First-principles data

[hybrid DFT (HSE06)] monoclinic HfO2 [P21/c], magnesium–copper defect pair (Mg_Hf–Cu_i), charge 0, spin 1/2, about C1 symmetry, nucleus: O with 1 Cu at 1.90 Å, 2 Hf at 2.08 to 2.16 Å and 1 Mg at 2.27 Å, 1.9 Å from the atom with the most spin: smallest-magnitude principal value of the ¹⁷O hyperfine tensor = -18.8 MHz, ¹⁷O principal hyperfine coupling constant (middle by magnitude) = -18.9 MHz, principal component of A(¹⁷O) with the largest absolute value = -67.1 MHz, core spin-polarisation contribution to A_iso(¹⁷O) = 12.7 MHz
[DFT (r2SCAN)] AlN, chlorine incorporated on the nitrogen sublattice (Cl_N), total spin moment of 1 μB in the +1 charge state and 0 μB in the 0 charge state, with a metastable structure in the 0 charge state (remark: such values missed their lab check): free-to-bound emission linewidth at 0 K (hole capture in charge state 0) = 0.68 eV